Computed values

We ran RPBE ΔSCF on r²SCAN+rVV10 geometries on a Co atom (in C11H10Co2O5; bonded to 5 C, and to Al of the surface) of the adsorbed product of the step CCTBA → CO* + C11H10Co2O5* (CCTBA dissociates at its Co-C bond) on bare (111)-oriented aluminum surface (at a coverage of 0.91/nm²) (remark: its lab check passed, but had no case like this; its calibration, in a metal, may not carry over; the product may have lower forms; less sure for a transition metal in a compound) and found that its EB(Co 2p3/2) (EF = 0, calibrated to one experimental line) is 780.41 eV.
When a surface Co atom (bonded to 9 Co, and to Ti of the adsorbate; level with the adsorbate-free surface's top heavy atom; one of 2 alike) beside the adsorbed product of the step Ti(NMe2)4 → Ti(NMe2)3* + NMe2* on bare (0001)-oriented cobalt surface (at a coverage of 1.19/nm²) is calculated with PBEsol ΔSCF on r²SCAN+rVV10 geometries (remark: its lab check passed, but had no case like this; its calibration, in a metal, may not carry over; the product may have lower forms; about the mean of a spin-split line), the EB(Co 2p3/2) (EF = 0, calibrated to one experimental line) is 778.26 eV.